Computed values

According to ωB97M-V/C-PCM//B3LYP-D4, the aqueous oxidation of the Si-Si bond of SiH3-SiH3 (a cluster model of silicon) by H2O2 (no further explicit waters, etchant at 1 mol/L, one-step oxidation) (remark: this method missed its lab check) has a maximum Gibbs energy rise from the reactants or any minimum to a later transition state at 25 °C of 170.6 kJ mol⁻¹ and a log10 of the pseudo-first-order Eyring rate constant per bond in s⁻¹ at 25 °C and 1 mol/L etchant of -17.1.